DFT results

HSE06 on r2SCAN geometries run on amorphous InGaZnO4 of low density (5.24 g/cm³), Zn atom (bonded to 4 O at 1.95 to 2.07 Å), defect-free, quenched sample 1 (remark: such values missed their lab check; a learned potential made the glass; the sign means little, as η is near 1) finished: quadrupole coupling C_Q of ⁶⁷Zn = -16.4 MHz